* BaO (barium oxide) [No. 160]: r2SCAN, of the electrons alone, at long wavelengths optical refractive index 1.969, linear birefringence 0.013 [expt.: BaO (rock-salt, Fm-3m): refractive index = 1.98 (at 589 nm)]
* Li4ScAl3 [No. 229]: DFT (r2SCAN) net magnetization 0.00 μB/atom